r²SCAN+rVV10 with HSE06 band edges run on BF₁₃Sn₅ in No. 14, Be-for-B substitution finished: PL FWHM (300 K, electron capture, initial charge 0) = 0.79 eV
hybrid DFT (HSE06) run on tetragonal O₂Zr, Fe-for-Zr substitution finished: luminescence band width at 300 K for capture of a hole by the defect with charge -2 = 0.68 eV
r²SCAN with HSE06 band edges run on zircon (O₄SiZr), Al-for-Zr substitution finished: PL FWHM (300 K, electron capture, initial charge 0) = 0.75 eV
r²SCAN+rVV10 with HSE06 band edges run on In₂P₄Sr₃ in No. 58, In vacancy finished: luminescence band width at 300 K for capture of a hole by the defect with charge -3 = 0.27 eV
r²SCAN with HSE06 band edges run on GeHf₃O₈ in No. 215, Cr-for-Hf substitution finished: PL FWHM (300 K, electron capture, initial charge 0) = 0.72 eV
r²SCAN with HSE06 band edges run on γ-Ca₂GeO₄, Cl-for-O substitution, 8d site (0.16, 0.54, 0.28) finished: luminescence band width at 300 K for capture of a hole by the defect with charge -1 = 0.73 eV
r²SCAN+rVV10 with HSE06 band edges run on BiCuO₂ in No. 11, interstitial H finished: luminescence band width at 300 K for capture of a hole by the defect with charge -1 = 0.45 eV
r²SCAN with HSE06 band edges run on F₆InY in No. 225, interstitial F finished: PL FWHM (300 K, electron capture, initial charge 0) = 1.02 eV
r²SCAN with HSE06 band edges run on BiO₁₁Sr₂V₃ in No. 2, La-for-Sr substitution, 2i Wyckoff site with reduced coordinates (0.15, 0.25, 0.48) (remark: further charges may be stable) finished: luminescence band width at 300 K for capture of a hole by the defect with charge 0 = 0.68 eV
r²SCAN with HSE06 band edges run on GeS₂ in No. 122, F-for-S substitution finished: PL FWHM (300 K, electron capture, initial charge +1) = 0.59 eV
r²SCAN+rVV10 with HSE06 band edges run on 2H-Se₂W in No. 194, interstitial Fe finished: luminescence band width at 300 K for capture of a hole by the defect with charge 0 = 0.24 eV
r²SCAN+rVV10 with HSE06 band edges run on Cu2MgSiTe4 in I-42m, Si on Mg's site (remark: further charges may be stable) finished: PL FWHM (300 K, electron capture, initial charge +1) = 0.29 eV
r²SCAN with HSE06 band edges run on Ba4Nb2TeO12 in R3m, Te vacancy finished: luminescence band width at 300 K for capture of a hole by the defect with charge -2 = 0.74 eV
r²SCAN with HSE06 band edges run on Sr3CaO4 in Cmmm, Li on Ca's site finished: PL FWHM (300 K, electron capture, initial charge 0) = 0.52 eV
r²SCAN+rVV10 with HSE06 band edges run on Hf₂S₆Te in No. 12, Cl-for-S substitution, 4i Wyckoff site with reduced coordinates (0.49, 0, 0.74) finished: luminescence band width at 300 K for capture of a hole by the defect with charge -1 = 0.45 eV
r²SCAN with HSE06 band edges run on BaKO₇Si₂Y in No. 14, N-for-O substitution, 4e site (0.18, 0.7, 0.76) (remark: further charges may be stable) finished: PL FWHM (300 K, electron capture, initial charge 0) = 0.81 eV
r²SCAN with HSE06 band edges run on DyPS4 in I41/acd, Ca on Dy's site, site 8a at 0 0.25 0.38 (remark: further charges may be stable) finished: PL FWHM (300 K, electron capture, initial charge 0) = 0.50 eV
r²SCAN+rVV10 with HSE06 band edges run on AlBa₂Se₅Y in No. 2, Cr-for-Y substitution (remark: further charges may be stable) finished: luminescence band width at 300 K for capture of a hole by the defect with charge -1 = 0.43 eV
r²SCAN+rVV10 with HSE06 band edges run on CdCsSe₃Y in No. 63, Zr-for-Y substitution finished: luminescence band width at 300 K for capture of a hole by the defect with charge 0 = 0.35 eV
r²SCAN+rVV10 with HSE06 band edges run on rhombohedral I₃Sb, Te-for-I substitution (remark: further charges may be stable) finished: PL FWHM (300 K, electron capture, initial charge 0) = 0.37 eV
hybrid DFT (HSE06) run on TiSn3O8 in Immm, Nb on Ti's site (remark: further charges may be stable) finished: luminescence band width at 300 K for capture of a hole by the defect with charge 0 = 0.62 eV
r²SCAN with HSE06 band edges run on KO₅PSn in No. 33, Sn-on-K antisite, Wyckoff site 4a, x = 0.13, y = 0.78, z = 0.26 (remark: further charges may be stable) finished: PL FWHM (300 K, electron capture, initial charge +2) = 0.74 eV
r²SCAN with HSE06 band edges run on chalcopyrite As₂GeMg, Sb-for-Ge substitution finished: luminescence band width at 300 K for capture of a hole by the defect with charge 0 = 0.30 eV
r²SCAN with HSE06 band edges run on SrTiO3 in R-3c, interstitial Ti (remark: further charges may be stable; By its imaginary polar vibration the perfect crystal would distort at 0 K, and these numbers are for the undistorted form) finished: luminescence band width at 300 K for capture of a hole by the defect with charge +3 = 0.57 eV